Simulation summary

formula; space group; system; method; remark; overall reaction energy, normalised to the number of atoms removed [eV]
GaF₃(01-12) at its fivefold site; -; reaction Ga* + 3 F* + pyridine(g) → Ga vacancy + GaF3(py)(g) (py = pyridine) at a top Ga atom (originally bonded to 5 F), 2.01 nm² cell; r2SCAN+rVV10; not checked against measurements; 2.89
β-ZrF4(100) with one added ZrF4 unit; -; reaction Zr* + 4 F* + SiBr4(g) → ZrF3Br(g) + SiFBr3(g) at the added Zr atom (originally bonded to 6 F), 1.54 nm² cell; rev-vdW-DF2//r2SCAN+rVV10; r2SCAN+rVV10 missed its lab check on which materials etch; 1.09
Cu₂O(111) at zero adsorbate coverage; -; reaction Cu* + H(Me2amd)(g) → Cu vacancy holding 1 H + Cu(Me2amd)(g) (Me2amd = N,N'-dimethylacetamidinate) at a top Cu atom (originally bonded to 1 O), 1.24 nm² cell; RPBE//r2SCAN+rVV10; "r2SCAN+rVV10 missed its lab check on which materials etch; its electronic state is in doubt"; 1.78
fluorinated rutile SnO₂(110) (9.3 F/nm²); -; reaction Sn* + 4 F* + NMe3(g) → Sn vacancy + SnF4(NMe3)(g) at a top Sn atom (originally bonded to 5 O and 1 F), 1.29 nm² cell; r2SCAN+rVV10; "not checked against measurements; sensitive to the slab's thickness"; 4.31
surface-fluorinated monoclinic ZrO₂(-111) (F coverage: 18.0 atoms/nm²); -; "reaction Zr* + 4 F* + 3 C2H6(g) → Zr vacancy + ZrF(C2H5)3(g) + 3 HF(g) at a top Zr atom (originally bonded to 6 F; already out on the surface, 6.4 Å from its lattice site), in a rebuilt form of the surface, 1.33 nm² cell"; rev-vdW-DF2//r2SCAN+rVV10; "r2SCAN+rVV10 missed its lab check on which materials etch; the last uptake includes an O atom's return to its site; the surface has many rebuilt forms, and lower ones may exist; the surface is metastable, as it has a lower form"; 9.47
ScF₃ bulk phase; Pm-3m; etch reaction ScF3(s) + 3 CF3COOH(g) → Sc(CF3COO)3(g) + 3 HF(g); HSE06-D3(BJ)//r2SCAN+rVV10; only r2SCAN+rVV10 has a lab check's verdict; 3.32
ZnF₂(110) surface; -; reaction Zn* + 2 F* + 2 THF(g) → Zn vacancy + ZnF2(THF)2(g) at a top Zn atom (originally bonded to 5 F), 1.65 nm² cell; ωB97M-V//r2SCAN+rVV10; not checked against measurements; 2.19
NiF₂ bulk phase; P42/mnm; etch reaction NiF2(s) + 2 C2H6(g) → Ni(C2H5)2(g) + 2 HF(g); RPBE//r2SCAN+rVV10; only r2SCAN+rVV10 has a lab check's verdict; 3.26